Simulation summary

At the DFT-PBE level, CuTiPtMo9 in P4mm, #99 (remark: doubtful: it includes the strain energy of another functional's geometry) shows a heat of formation of 0.13 eV per atom.
At the MS2 level, Pt2GeSi in P4mm, #99 shows a heat of formation of -0.45 eV per atom.